Calculated properties

We ran PBEsol on K<sub>3</sub>NaAg<sub>2</sub>SbBi (No. 6) and found that its mean Na–neighbor distance (15 nearest neighbors) is 3.818 angstrom and its mean K–neighbor distance (15 nearest neighbors) is 3.821 angstrom.